With PET-OMat-S (machine-learned potential), we obtain for CuZr$_2$P in Amm2, orthorhombic a ΔH$_f$ of -0.85 eV/atom.
With PET-MAD-S 1.6+D3(BJ) (machine-learned potential), we obtain for lithium gallium telluride (LiGaTe$_2$) in P$\bar{4}$m2, tetragonal a c$_{44}$ of 16.35 GPa, a Poisson's ratio (Hill) of 0.287, an aggregate compressional wave velocity V$_P$ of 3.332 km/s, a transverse sound velocity v$_t$ of the polycrystalline aggregate of 1.820 km/s and a Debye temperature from elastic wave velocities of 197.0 K.
With PBEsol+D3(BJ), we obtain for Al$_2$BaH$_2$ in P$\bar{3}$m1, trigonal a mean atomic volume of 16.8 Å3/atom.
With SevenNet-l3i5 (machine-learned potential), we obtain for RuWTa$_2$ in Fm$\bar{3}$m, cubic a mean atomic volume of 16.6 Å3/atom.
Calculations on FrNiH in Cmcm with PBEsol+SOC yield a density of states within about 0.2 eV of the Fermi energy of 0.448 states/eV per atom.
With HSE12s+SOC, we obtain for WZn2Ga in P4/mmm a calculated band gap of 0.00 eV.
With SevenNet-0 (machine-learned potential), we obtain for BiBaS$_3$ in Imma, orthorhombic (remark: without LO-TO splitting) a highest phonon wavenumber at q = 0 (without LO–TO splitting) of 296 cm^-1.
With DFT-PBEsol, we obtain for YAg2Zn2 in I4/mmm (+1.2% biaxial strain in the (110) plane) a mean atomic volume of 18.9 Å3/atom.
Calculations on In$_2$HgSe$_2$Te$_2$ in C2, monoclinic with DFT-PBEsol (remark: without LO-TO splitting) yield a highest phonon wavenumber at q = 0 (without LO–TO splitting) of 196 cm^-1.
With r2SCAN+D3(BJ), we obtain for HgP$_2$ in P6$_3$/mmc, hexagonal a ΔH$_f$ of 0.03 eV/atom.
Calculations on AgAuPdY in I$\bar{4}$m2, tetragonal with GAM yield a bulk resistivity × MFP, basal plane of 12.99 10⁻¹⁶ Ω m² and a ρλ figure of merit for c-axis transport of 17.70 10⁻¹⁶ Ω m².
Calculations on Ba2SrMn2O8 in R-3m with PET-OMat-S (machine-learned potential) yield a mean atomic volume of 15.7 Å3/atom.
With rev-vdW-DF2, we obtain for AlB$_3$P$_2$As$_2$ in P3m1, trigonal a ΔH$_f$ of -0.08 eV/atom.
With DFT-PBEsol, we obtain for BaBO$_3$ in P1, triclinic (at 3 GPa) a lowest Γ-point phonon frequency excluding acoustic modes (imaginary reported as negative) of 59.61 cm^-1, a mean electronic dielectric constant ε$_∞$ of 3.179 and a static refractive index n(0) averaged over directions of 1.783.
Calculations on SnIn$_2$ZnO$_6$ in R3, rhombohedral (-2.4% uniaxial strain along [0001]) with DFT-PBEsol yield a mean atomic volume of 11.9 Å3/atom.
With r2SCAN+D3(BJ), we obtain for alpha-As2Te3 in C2/m a density of 6.097 g/cm3, a ⟨d$_{NN}$⟩ of 2.706 angstrom, an a-axis lattice constant of 14.56 angstrom, a length of lattice vector b of 4.020 angstrom, a lattice parameter c of 9.954 angstrom and an angle between the a and c axes of the conventional cell of 95.01 °. Experimentally, it has a density of 6.25 g/cm³ (monoclinic) and a = 14.4 Å (300 K, on the paper's own axes).